Task: estimate the RPBE at r2SCAN's lattice result for interstitial H (H$_\text{i}$) in 4H-SiC (4H, q = -1, point group C3v).
Answer: average distance between the defect H and its 4 neighbouring Si atoms in a supercell of 96 lattice sites sampled at a single k-point 1.813 Å